{"formula": "As2Ir2K", "sg": "I4/mmm, no. 139", "xc": "r2SCAN+rVV10", "magnetization M [μB/atom]": 0.0}
{"formula": "Cs2InBi", "sg": "Ibca", "xc": "r2SCAN", "E_form [eV/atom]": -0.4}
{"formula": "O12P2V5", "sg": "P1, no. 1", "xc": "r2SCAN", "magnetization M [μB/atom]": 0.1}
{"formula": "O7Sr3Zr2", "sg": "I4/mmm, no. 139", "case": "species: CO2 H2O", "xc": "r2SCAN", "exothermicity of the CO2 uptake reaction [eV per molecule]": 2.47, "CO2 mass uptake (step 1) [%]": 7.9, "exothermicity of the H2O uptake reaction [eV per molecule]": 1.42, "H2O mass uptake (step 1) [%]": 3.2}
{"formula": "Ge2InLi3Zn", "sg": "R3m, no. 160", "xc": "r2SCAN+rVV10", "volume per atom [Å³ per atom]": 17}
{"formula": "InNaSe2", "sg": "R-3m, no. 166", "xc": "r2SCAN", "E_form [eV/atom]": -1.0}
{"formula": "BBaF3O", "sg": "Cc, no. 9", "xc": "PBE", "computed electronic band gap [eV]": 6.7}
{"formula": "fergusonite LuNbO4", "sg": "C2/c, no. 15", "xc": "G0W0 from r2SCAN", "smallest direct quasiparticle gap from G0W0 on top of r2SCAN [eV]": 5.81, "minimum direct gap minus fundamental gap from G0W0 on top of r2SCAN [eV]": 0.09}
{"formula": "LuRh5Zn4", "sg": "Cmmm, no. 65", "xc": "r2SCAN", "E_form [eV/atom]": -0.5}
{"formula": "NPRe3", "sg": "Cmcm, no. 63", "xc": "r2SCAN", "E_form [eV/atom]": 0.2}
{"formula": "Ba3Co2F4Si2", "sg": "I4/mmm, no. 139", "case": "nonmagnetic calculation", "xc": "r2SCAN", "compression modulus [GPa]": 73}
{"formula": "LiMnO4V", "sg": "I212121, no. 24", "xc": "r2SCAN+U", "computed electronic band gap [eV]": 2.9}
{"formula": "ordered Rb0.2Li0.8F", "sg": "I-4, no. 82", "xc": "r2SCAN0", "E_form [eV/atom]": -3.1}
{"formula": "CdCsLaTe3", "sg": "Cmcm, no. 63", "xc": "r2SCAN", "magnetization M [μB/atom]": 0.0}
{"formula": "Cu3Sb4Y3", "sg": "I-43d, no. 220", "xc": "evGW0", "computed electronic band gap [eV]": 0.7}
{"formula": "Cl6Li2Tc", "sg": "P-31c, no. 163", "xc": "r2SCAN", "maximum local moment m_max [μ_B]": 2.05, "magnetization [T]": 0.00, "energy change from FM to the most stable non-FM ordering [meV per magnetic atom]": -7.3}
{"formula": "Be4BiN4Na", "sg": "I422, no. 97", "xc": "r2SCAN", "magnetization M [μB/atom]": 0.0}
{"formula": "Be4FeSi", "sg": "F-43m, no. 216", "xc": "PBE", "compression modulus [GPa]": 175}
{"formula": "ScTl3", "sg": "P63/mmc, no. 194", "case": "nonmagnetic calculation", "xc": "r2SCAN", "volume per atom [Å³ per atom]": 25}
{"formula": "PdIrF6", "sg": "R-3", "xc": "r2SCAN", "elastic shear modulus [GPa]": 20, "Young's modulus [GPa]": 51}
{"formula": "BiCsK2", "sg": "Fm-3m, no. 225", "xc": "evGW0 from PBE", "minimum direct band gap (evGW0) [eV]": 1.39}
{"formula": "antiperovskite Mn3NPt", "xc": "r2SCAN", "computed electronic band gap [eV]": 0.0}
{"formula": "Cl6F8O4", "sg": "P-1, no. 2", "xc": "HSE06", "computed minimum vertical gap between the valence and conduction bands [eV]": 4.10}
{"formula": "C4CoSc3", "sg": "Immm, no. 71", "xc": "r2SCAN", "E_form [eV/atom]": -0.5}